First-principles data

crystal, symmetry, system, method, result
Ag2CdSnS4, I-42m, "F on S's site, in the growth that favours it most", r²SCAN+rVV10 with HSE06 band edges, defect formation energy of the +1 charge state for E_F at the valence band edge 0.35 eV; defect formation energy of the -1 charge state for E_F at the valence band edge 2.41 eV
Bi2MgSe4, R-3m, "Tm at the Bi position (Tm_Bi), Δμ at the growth limit of lowest defect ΔH_f", r²SCAN+rVV10 with HSE06 band edges, defect formation energy of the +2 charge state for E_F at the valence band edge 1.23 eV; defect formation energy of the 0 charge state for E_F at the valence band edge 0.24 eV
wurtzite BeO, -, "C at the O position (C_O), Δμ at the growth limit of lowest defect ΔH_f", r²SCAN with HSE06 band edges, defect formation energy of the +3 charge state for E_F at the valence band edge -1.75 eV; defect formation energy of the +1 charge state for E_F at the valence band edge 2.14 eV; defect formation energy of the 0 charge state for E_F at the valence band edge 5.25 eV; defect formation energy of the -1 charge state for E_F at the valence band edge 9.61 eV; defect formation energy of the -2 charge state for E_F at the valence band edge 14.76 eV
Ca6Bi2AsP, P21/c, "C at the As position (C_As), Δμ at the growth limit of lowest defect ΔH_f", r²SCAN+rVV10 with HSE06 band edges, defect formation energy of the +1 charge state for E_F at the valence band edge 2.49 eV; defect formation energy of the 0 charge state for E_F at the valence band edge 2.55 eV; defect formation energy of the -1 charge state for E_F at the valence band edge 3.18 eV